Calculated properties

* potassium hexafluorotantalate (Fm-3m, cubic): LDA volume 21.8 Å³ per atom